{"compound": "Fe2OBr2", "space_group": "Fddd", "method": "r2SCAN+U", "formation energy relative to the convex hull [meV atom⁻¹]": 49, "mass per unit volume [g/cc]": 5.08}
{"compound": "Sc4Pt2Sn", "space_group": "P63/mmc", "method": "r²SCAN", "mean atomic volume [Å³ per atom]": 20.2}